CoNi3GeSi3 (Pm), +2% biaxial strain in the (010) plane by r²SCAN+rVV10 → N(E) within ~0.2 eV of EF 0.283 states/eV per atom
PtNiGeSi (Pmn21), with the lattice vectors of IrPtGeSi by PBEsol → N(E) within ~0.2 eV of EF 0.341 states/eV per atom
ordered Hf0.5Ti0.5FeH (Amm2) by PBEsol → N(E) within ~0.2 eV of EF 0.772 states/eV per atom, spin polarization ratio near the Fermi energy -14.77 %, largest on-site spin moment 0.355 μB
C15 Ru2Th, under biaxial strain of +2% in the (001) plane by AM05 (remark: doubtful: the average over energy may be far from the value at the Fermi level itself, and can even change the other way) → N(E) within ~0.2 eV of EF 1.213 states/eV per atom
C11b Ni2Ta, under biaxial strain of +1.5% in the (100) plane by PW91 → N(E) within ~0.2 eV of EF 0.472 states/eV per atom, mean Fermi speed 3.959 10⁵ m/s
V2NbSi6 (C2/m) by LDA → N(E) within ~0.2 eV of EF 0.393 states/eV per atom
GaW3N (Pm-3m), -3.6% uniaxial deformation along [001] by PBE → N(E) within ~0.2 eV of EF 0.446 states/eV per atom
TlLi (Fd-3m) by AM05 → N(E) within ~0.2 eV of EF 0.353 states/eV per atom, mean Fermi speed 6.249 10⁵ m/s, second-order elastic constant C11 23.22 GPa, second-order elastic constant C12 30.36 GPa, second-order elastic constant C44 14.47 GPa
beta-MnNi, +1.5% shear, axes [001] and [110] by rSCAN → N(E) within ~0.2 eV of EF 0.533 states/eV per atom, spin polarization ratio near the Fermi energy -40.51 %, largest on-site spin moment 3.833 μB, energy relative to the unstrained structure 1.096 meV atom⁻¹, shear component of the stress tensor 1.767 GPa
1T-CrSe2, +2% uniaxial deformation along [11-20] by LDA → N(E) within ~0.2 eV of EF 0.634 states/eV per atom, mean Fermi speed 3.521 10⁵ m/s, spin polarization ratio near the Fermi energy 67.54 %, largest on-site spin moment 2.698 μB
Ti2P2As3I3 (Cm) by PBE+D3(BJ) → N(E) within ~0.2 eV of EF 0.415 states/eV per atom
PbSiGe2 (P-4m2), with the lattice vectors of SnSiGe2 by r²SCAN+SOC → N(E) within ~0.2 eV of EF 0.049 states/eV per atom
Pt2TiHg (Fm-3m) by r2SCAN → N(E) within ~0.2 eV of EF 0.607 states/eV per atom, mean Fermi speed 5.160 10⁵ m/s
Te (C2/m) by r2SCAN (remark: doubtful: the k-mesh, or the interpolation on it, may be too coarse) → N(E) within ~0.2 eV of EF 0.133 states/eV per atom
SnZrSe2Te2 (P2/m) by rVV10 → N(E) within ~0.2 eV of EF 0.389 states/eV per atom
WC-type MoP, +0.8% uniaxial deformation along [11-20] by PBE → N(E) within ~0.2 eV of EF 0.412 states/eV per atom, mean Fermi speed 5.949 10⁵ m/s, energy relative to the unstrained structure 0.756 meV atom⁻¹, σ_uniaxial (tensile > 0) 2.134 GPa
Cu2TlSe2 (I4/mmm), -2.4% biaxial strain in the (100) plane by LDA (VWN) → N(E) within ~0.2 eV of EF 0.466 states/eV per atom
ordered Sn0.5Si1.5GeC (Pm), +2.4% shear, axes [001] and [010] by r2SCAN (remark: doubtful: the k-mesh, or the interpolation on it, may be too coarse) → N(E) within ~0.2 eV of EF 0.210 states/eV per atom
Hf2NS (P4/mmm) by PBE+rVV10L → N(E) within ~0.2 eV of EF 0.511 states/eV per atom, mean Fermi speed 8.121 10⁵ m/s
AlB2-type YB2 (P6/mmm), +0.75% uniaxial deformation along [1-100] by optB88-vdW → N(E) within ~0.2 eV of EF 0.310 states/eV per atom, mean Fermi speed 6.095 10⁵ m/s
Ni3PtGeSi3 (Pm) by PW91 → N(E) within ~0.2 eV of EF 0.311 states/eV per atom
Al2NP (P-4m2), on the lattice of Ga2NP by PBEsol (remark: doubtful) → N(E) within ~0.2 eV of EF 0.094 states/eV per atom
Ni2NH (P-4m2), under an applied pressure of 16 GPa by BLYP (remark: doubtful) → N(E) within ~0.2 eV of EF 0.228 states/eV per atom
Pt3NiGe2Si2 (Pm), -4.5% biaxial strain in the (001) plane by PBEsol → N(E) within ~0.2 eV of EF 0.333 states/eV per atom, energy relative to the unstrained structure 55.20 meV atom⁻¹, average of the two in-plane principal stresses (tension taken as positive) -12.92 GPa